Computed values

* Al3Hf [I4/mmm], Al(i), Al-Al dumbbell on the Al site, approximately along ⟨001⟩, D0_22 structure: PBEsol + dilute-defect thermodynamics with r2SCAN vibrations (remark: not checked against measurements) log10 of the equilibrium defect concentration per lattice site at 400 °C in the stoichiometric crystal -8.2, base-10 logarithm of the equilibrium number of defects per lattice site at 400 °C in off-stoichiometric material with 0.2 at.% excess aluminum -5.7, base-10 logarithm of the equilibrium number of defects per lattice site at 400 °C in off-stoichiometric material with 0.2 at.% excess hafnium -9.8
* Al5Mo [R-3c], V(Al), multiplicity-12 lattice site with local symmetry 3.: r2SCAN + dilute-defect thermodynamics with r2SCAN vibrations (remark: this method missed its lab check on diffusion in compounds) log10 of the equilibrium defect concentration per lattice site at 400 °C in the stoichiometric crystal -8.3, base-10 logarithm of the equilibrium number of defects per lattice site at 400 °C in off-stoichiometric material with 0.2 at.% excess aluminum -9.0, base-10 logarithm of the equilibrium number of defects per lattice site at 400 °C in off-stoichiometric material with 0.2 at.% excess molybdenum -6.0
* Zr4Al3 [P6/mmm], Al(i), aluminum split-interstitial pair centered on an aluminum lattice site, approx. ⟨112⟩-oriented: PBEsol + dilute-defect thermodynamics with r2SCAN vibrations (remark: not checked against measurements) log10 of the equilibrium defect concentration per lattice site at 400 °C in the stoichiometric crystal -28.8, base-10 logarithm of the equilibrium number of defects per lattice site at 400 °C in off-stoichiometric material with 0.2 at.% excess aluminum -24.9, base-10 logarithm of the equilibrium number of defects per lattice site at 400 °C in off-stoichiometric material with 0.2 at.% excess zirconium -32.8
* Al3Ni [Pnma], V(Ni): PBEsol + dilute-defect thermodynamics with r2SCAN vibrations (remark: the same calculation in r2SCAN missed its lab check on diffusion in compounds) log10 of the equilibrium defect concentration per lattice site at 400 °C in the stoichiometric crystal -7.2, base-10 logarithm of the equilibrium number of defects per lattice site at 400 °C in off-stoichiometric material with 0.2 at.% excess aluminum -2.6, base-10 logarithm of the equilibrium number of defects per lattice site at 400 °C in off-stoichiometric material with 0.2 at.% excess nickel -10.7
* Ta2Si [I4/mcm], Si vacancy: RPBE + dilute-defect thermodynamics with r2SCAN vibrations (remark: the same calculation in r2SCAN missed its lab check on diffusion in compounds) log10 of the equilibrium defect concentration per lattice site at 400 °C in the stoichiometric crystal -16.6, base-10 logarithm of the equilibrium number of defects per lattice site at 400 °C in off-stoichiometric material with 0.2 at.% excess silicon -26.0, base-10 logarithm of the equilibrium number of defects per lattice site at 400 °C in off-stoichiometric material with 0.2 at.% excess tantalum -3.4
* Rh2Si [Pnma], interstitial Rh, in an open site, not as a dumbbell, lowest such form found: r2SCAN + dilute-defect thermodynamics with r2SCAN vibrations (remark: not checked against measurements) log10 of the equilibrium defect concentration per lattice site at 400 °C in the stoichiometric crystal -27.7, base-10 logarithm of the equilibrium number of defects per lattice site at 400 °C in off-stoichiometric material with 0.2 at.% excess rhodium -25.0, base-10 logarithm of the equilibrium number of defects per lattice site at 400 °C in off-stoichiometric material with 0.2 at.% excess silicon -32.8
* Al2Ca [Fd-3m], antisite–interstitial pair (Ca_Al + Al_i), most stable configuration found: PBEsol + dilute-defect thermodynamics with r2SCAN vibrations (remark: not checked against measurements) log10 of the equilibrium defect concentration per lattice site at 400 °C in the stoichiometric crystal -24.1, base-10 logarithm of the equilibrium number of defects per lattice site at 400 °C in off-stoichiometric material with 0.2 at.% excess aluminum -28.4, base-10 logarithm of the equilibrium number of defects per lattice site at 400 °C in off-stoichiometric material with 0.2 at.% excess calcium -19.4
* PdAl [P213], Al(i), lowest-energy non-dumbbell interstitial found, in an open site: PBEsol + dilute-defect thermodynamics with r2SCAN vibrations (remark: not checked against measurements) log10 of the equilibrium defect concentration per lattice site at 400 °C in the stoichiometric crystal -25.1, base-10 logarithm of the equilibrium number of defects per lattice site at 400 °C in off-stoichiometric material with 0.2 at.% excess aluminum -20.9, base-10 logarithm of the equilibrium number of defects per lattice site at 400 °C in off-stoichiometric material with 0.2 at.% excess palladium -29.3
* Pd2Si [P-62m], Pd on Si's site, site of multiplicity 2 and symmetry -6.., lowest such form found: RPBE + dilute-defect thermodynamics with r2SCAN vibrations (remark: not checked against measurements; the vibrations may not be converged with the k-points; the crystal distorts easily, so it may depend on the cell; may be far off, as the crystal is nearly unstable) log10 of the equilibrium defect concentration per lattice site at 400 °C in the stoichiometric crystal -10.7, base-10 logarithm of the equilibrium number of defects per lattice site at 400 °C in off-stoichiometric material with 0.2 at.% excess palladium -2.9, base-10 logarithm of the equilibrium number of defects per lattice site at 400 °C in off-stoichiometric material with 0.2 at.% excess silicon -19.9
* AuAl2 [Fm-3m], V(Au): r2SCAN + dilute-defect thermodynamics with r2SCAN vibrations (remark: this method missed its lab check on diffusion in compounds) log10 of the equilibrium defect concentration per lattice site at 400 °C in the stoichiometric crystal -14.3, base-10 logarithm of the equilibrium number of defects per lattice site at 400 °C in off-stoichiometric material with 0.2 at.% excess aluminum -9.4, base-10 logarithm of the equilibrium number of defects per lattice site at 400 °C in off-stoichiometric material with 0.2 at.% excess gold -19.3
* ZrSi [Cmcm], V(Zr): RPBE + dilute-defect thermodynamics with r2SCAN vibrations (remark: the same calculation in r2SCAN missed its lab check on diffusion in compounds) log10 of the equilibrium defect concentration per lattice site at 400 °C in the stoichiometric crystal -15.2, base-10 logarithm of the equilibrium number of defects per lattice site at 400 °C in off-stoichiometric material with 0.2 at.% excess silicon -6.8, base-10 logarithm of the equilibrium number of defects per lattice site at 400 °C in off-stoichiometric material with 0.2 at.% excess zirconium -28.0
* LuSi [Cmcm], V(Lu): RPBE + dilute-defect thermodynamics with r2SCAN vibrations (remark: the same calculation in r2SCAN missed its lab check on diffusion in compounds) log10 of the equilibrium defect concentration per lattice site at 400 °C in the stoichiometric crystal -13.2, base-10 logarithm of the equilibrium number of defects per lattice site at 400 °C in off-stoichiometric material with 0.2 at.% excess lutetium -24.0, base-10 logarithm of the equilibrium number of defects per lattice site at 400 °C in off-stoichiometric material with 0.2 at.% excess silicon -6.3